formula  symmetry  case  functional  min. optical phonon freq. at Γ (imag. as negative) [cm⁻¹]
Mo2S5SeSn  Cm  under biaxial strain of -3% in the (001) plane  rVV10  73.99
Pt3S3Se5Ti  Pm  in the ZrPt3S3Se5 lattice  rVV10  -44.12